[harmonic transition-state theory on rev-vdW-DF2] the reaction AlHBr* → AlBr* + H* on Mo(110) (remark: this method missed its lab check on barriers): log10 of the backward rate constant in s⁻¹ (300 °C, per site at unit coverages) = 10.4
[harmonic transition-state theory on optB88-vdW//rev-vdW-DF2] the reaction Si3H8* → SiH3SiHSiH3* + H* on Co/Si-terminated CoSi2(110) (remark: the same calculation in rev-vdW-DF2 missed its lab check on barriers; an adsorbate has partly split; a lower path, on which other bonds change too, may exist; it probably has a faster way to split; only an estimate, as no saddle converged; a reactant or product has no intact minimum): log10 of the backward rate constant in s⁻¹ (300 °C, per site at unit coverages) = -1.9